ωB97M-V//ωB97X-D3(BJ) run on the gas-phase dissociative ionization e⁻ + Sb(SiH3) → Sb⁺ + SiH3 + 2 e⁻ (remark: not checked against measurements; an atom's spin-orbit lowering may be too small) finished: 0 K thermochemical threshold energy = 10.83 eV
ωB97X-D3(BJ) run on gaseous Ta(NtBu)H3⁻, doublet, anion of: (tert-butylimido)trihydridotantalum finished: min ρ_spin(terminal H on central Ta, Hirshfeld) = 0.01, maximum Hirshfeld spin population on a single terminal H atom bonded to the central Ta = 0.04
r²SCAN run on interstitial C solute at the asymmetric 52.2° Σ75 (3 -4 0)/(2 -11 10) boundary in fcc Rh, stability rank 45 (of 141 sites, from the most stable down) by ML interatomic potential, 0.92 solute atoms per nm² of area (remark: not checked against measurements) finished: E_seg relative to the most stable site in bulk Rh (negative if bound) = -0.22 eV
LDA run on RP-structured Sr3Sn2O7, Cmc2_1 (No. 36), relaxed to zero stress, a ≤ b along the ideal RP parent axes (remark: the same calculation in r2SCAN+rVV10 missed its lab check) finished: a-axis soft-mode frequency = 144 cm^-1, ω_soft (E ∥ b) = 144 cm^-1, frequency of the soft mode polarized along c = 159 cm^-1, proportion of the ionic dielectric response along a arising from the soft phonon = 0.18, soft-mode dielectric strength normalised to the sum over all polar phonons (E ∥ b) = 0.18, soft-mode fraction of the ionic dielectric constant along c = 0.14